First-principles data

Within DFT (PBE), Au7InO4 in C2/m, No. 12 (remark: doubtful: the gap is so narrow that the bands may be inverted) is found to have an effective mass of electrons of 0.72 mₑ.

Within AM05, Ag5Ca in P6/mmm, No. 191 is found to have a Fermi-level density of states of 0.392 states/eV per atom.